DFT (PBEsol) gives the (100) FeCoPt surface (I4mm) (film 5.3 angstroms in thickness) a surface energy σ of 2.2 J m⁻².

r2SCAN+rVV10 gives the (100) surface of MgMnCu2S4 (I-42m) (8.0 Å film) an ionization potential (IP) of 5.1 eV.